Simulation summary

compound  functional  work of separation [J/m²]  shortest distance across [Å]  interface dipole [eV]
Ga2AsP(001) [P-4m2] [zincblende (100)] on top of titanium dioxide (112) [I4_1/amd]  r2SCAN+rVV10  0.670  1.96  -0.495
strontium hafnate (010) [Pnma] on top of indium phosphide (100) [F-43m], fit 2  r2SCAN+rVV10  1.30  2.10  -0.337
InGaSb2(100) [P-4m2] [zincblende (110)] on top of beryllium oxide (10-10) [P6_3mc]  r2SCAN+rVV10  0.499  2.42  0.253
praseodymium oxyselenide (01-11) [P-3m1] on top of silver aluminum selenide (110) [I-42d]  r2SCAN+rVV10  0.770  1.74  -1.02